First-principles data

[r2SCAN meta-GGA] amorphous InGaZnO4 of low density (4.75 g/cm³), O atom (bonded to 1 In, 1 Ga and 2 Zn; 2.62 Å from the defect) at an O vacancy holding one H (charge -1; as H on metal; the missing O was bonded to 1 In, 1 Ga and 1 Zn; nearest metals In at 1.7 Å, Zn at 1.8 Å, Ga at 2.3 Å, In at 3.7 Å and In at 4.2 Å) (remark: not checked against measurements; a learned potential made the glass; metals trap two of the electrons, and in HSE06 such forms are almost never as stable as charge +1; without the cell's charged background, about 0.2 eV higher per unit of positive charge; with the core hole its sign may differ): initial-state O 1s binding-energy shift (relative to its element's mean in the defect-free film) = -0.13 eV, initial-state O 1s binding-energy shift (relative to the same atom without the defect) = 0.20 eV